Simulation summary

We ran r²SCAN on a (0 0 1)-oriented orthorhombic BaCo3O6 surface [Cmcm] (remark: on (001), next to Ba and O) and found that its barrier to splitting gaseous H2 in r2SCAN is 0.01 eV, its barrier to splitting adsorbed H2 in r2SCAN is 0.22 eV, its transition-state energy for splitting H2 in r2SCAN is 0.01 eV and its energy of H2's fragments side by side in r2SCAN is -0.23 eV.

We ran r²SCAN on a (1 1 0)-oriented tetragonal BaBeO2 surface [I-42d] and found that its ionization energy is 3.6 eV.

We ran r²SCAN on tetragonal Co5Pt4 [I4/mmm] and found that its largest atomic moment is 2.20 μB, its magnetisation is 1.14 T, its size of the spin polarisation at Fermi level is 57 % and its lead of parallel spins over the best other order is 22 meV per magnetic atom.

When Co2FeAl [P4/mmm] is calculated with r²SCAN, the volume is 11 Å³/atom.

We ran r²SCAN on trigonal TaVAuC [P-3m1] and found that its volume is 14 Å³/atom.

We ran r2SCAN+U on triclinic NaTi7V7O24(SO4) [P1] and found that its volume is 12 Å³/atom.

We ran r²SCAN on the (1 0 0) face of maleevite (BaSi2B2O8) and found that its ionization energy is 6.9 eV.

We ran r²SCAN on La4Ti26N39 [P-1] and found that its bulk modulus is 167 GPa.

When orthorhombic SmCo2In [Pmma] is calculated with r²SCAN (remark: 4f moments left out; the magnetic order is undecided), the largest atomic moment is 1.93 μB, the magnetisation is 0.00 T, the size of the spin polarisation at Fermi level is 0.00 % and the lead of parallel spins over the best other order is -3 meV per magnetic atom.

When monoclinic Ta2Nb3C4 [C2/m] is calculated with r²SCAN, the shear modulus is 169 GPa and the Young's modulus is 417 GPa.

When rhombohedral Th2SiTe2 [R-3m] is calculated with HSE06+D3, the net moment is 0.0 μB/atom.

When orthorhombic Li7BaCo10Al12 [Amm2] is calculated with r²SCAN, the net moment is 0.0 μB/atom.